DFT results

Calculations on cyclo[CCCH2CH2CCCH2CH2]* + * → cyclo[CCCH2CH2CCCH2CH]* + H* over Ir(211) with RPBE//rev-vdW-DF2 (remark: not checked against measurements) yield an energy change of the surface reaction, each species adsorbed on its own of -0.39 eV. Calculations on the reaction NH3(g) → NH2* + H* (dissociative adsorption; NH2 goes to the Ga atom and H to the N atom) at two bonded surface atoms (bare Ga and bare N) on GaN (10-10) (clean, 1 Sc in nearest like top-layer site not bonded to reaction site) (1.32 nm² surface cell) with HSE06-D3(BJ)//r²SCAN+rVV10 (remark: not checked against measurements) yield a ΔE_rxn from the separated reactants to the product of -2.86 eV. Calculations on the reaction Ti(NH3)CpCl3* → Ti(HCl)(NH2)CpCl2* on N/Ti-terminated TiN(100) with rev-vdW-DF2 (remark: this method puts whole depositions too far uphill) yield an energy change of the surface reaction, each species adsorbed on its own of 1.16 eV. Calculations on the reaction O-[C6H11]* + MoO2Cl2 → O-MoOCl2(O[C6H11])* at a full inhibitor layer of 3-hexyne (bound by hexyne + H* → C6H11*; 2.7 per nm²) on a-TiO2 with an OH site density of 4.1 sites/nm² (1.46 nm² supercell) with rev-vdW-DF2//r²SCAN+rVV10 (remark: not checked against measurements; one patch of a glass that a learned potential made) yield a reaction energy from the separated reactants to the adsorbed products of -0.39 eV. Calculations on the reaction O-[C3H9Si]* + Hf(NMe2)4 → O-Hf(NMe2)3* + [C3H9Si]NMe2 (Hf(NMe2)4 = tetrakis(dimethylamido)hafnium) at a full inhibitor layer of (dimethylamino)trimethylsilane (bound by SiMe3(NMe2) + H* → SiC3H9* + C2H7N; 3.0 per nm²), less one molecule per cell, on hydroxylated (-111) surface of monoclinic ZrO2, with 4.5 bridging OH groups per nm² (1.33 nm² supercell) with HSE06-D3(BJ)//r²SCAN+rVV10 (remark: not checked against measurements; the separated products may be too high) yield a ΔE, separated reactants → separated products of -0.59 eV. With r²SCAN+rVV10, we obtain for the reaction AlEt3 → AlEt2* + Et* (AlEt3 = triethylaluminium) at a full inhibitor layer of butanethiol (bound by BuSH → C4H9S* + ½ H2; 5.9 per nm²), less one molecule per cell, on pristine Mo(110) (1.54 nm² supercell) (remark: not checked against measurements; the inhibitors move aside, over an unknown barrier) a reaction energy from the separated reactants to the adsorbed products of 0.48 eV. With HSE06-D3(BJ)//r²SCAN+rVV10 with a CCSD(T) cluster correction, we obtain for the etch step (*Si)2(*SiF)SiF + H(g) → (*Si)(*SiF)SiHF + *Si• (H• breaking the Si-Si back bond) on Si(100)-(2×1), with one F on each dimer atom (1.18 nm² cell) (remark: not checked against measurements) a ΔE from the separated reactants to the product of -1.02 eV. Calculations on Co(CO)(NO)(ads) → Co(CO)(ads) + NO(ads) on CoSi2(111) with Si termination with optB88-vdW//rev-vdW-DF2 (remark: this method puts whole depositions too far uphill) yield an energy change of the surface reaction, each species adsorbed on its own of -0.09 eV. Calculations on Ir(CH2CHCH2)3* + H* → Ir(CH2CHCH2)2* + CH3CHCH2* on IrAl(110) (Al/Ir termination) with RPBE//rev-vdW-DF2 (remark: this method puts whole depositions too far uphill; a bond is so stretched that an adsorbate may be little more than its pieces) yield an energy change of the surface reaction, each species adsorbed on its own of -1.83 eV. Calculations on the dissociation of adsorbed SiClF3 into adsorbed SiF3 and adsorbed Cl on the Ru/Si-terminated (110) surface of CsCl-type RuSi with optB88-vdW//rev-vdW-DF2 (remark: not checked against measurements) yield an energy change of the surface reaction, each species adsorbed on its own of -0.63 eV. With RPBE//rev-vdW-DF2, we obtain for the reaction cyclo[CH(SiI2)CHCHCHCH]* → cyclo[CH(SiI)CHCHCHCH]* + I* on Si-terminated NbSi2(10-12) (remark: not checked against measurements; a bond is so stretched that an adsorbate may be little more than its pieces) an energy change of the surface reaction, each species adsorbed on its own of -0.51 eV. Calculations on the reaction CH3N* → CH2N* + H* on Cu(111) with rev-vdW-DF2 (remark: not checked against measurements) yield an energy change of the surface reaction, each species adsorbed on its own of 0.33 eV.